Q: What does PBEsol give for a substitutional In impurity at the Zn site (site 1 of 2) in 4H-ZnS (1/16 substitution)?
A: The substitution energy is 1.98 eV.

Q: What does LDA give for Ti2Nb2MnFe7 in P3m1, No. 156?
A: The density is 8.537 g/cm³, the mean distance to the nearest neighbour is 2.420 Å, the lattice constant a is 4.647 Å, the lattice constant c is 7.566 Å, the mean distance from Fe to its 6 nearest neighbours is 2.330 Å and the mean distance from Mn to its 6 nearest neighbours is 2.339 Å.

Q: What does LDA give for the (100) surface of Y2Sc2InN5 in C2/m (19.1 Å film) (remark: doubtful: it includes the strain energy of another functional's geometry)?
A: The surface energy is 3.22 J/m2.

Q: What does LDA give for a substitutional N impurity at the O site (site 1 of 3) in GeSi3O8 in C2/m, No. 12 (1/24 substitution) (remark: doubtful: it includes the strain energy of another functional's geometry)?
A: The substitution energy is 4.45 eV.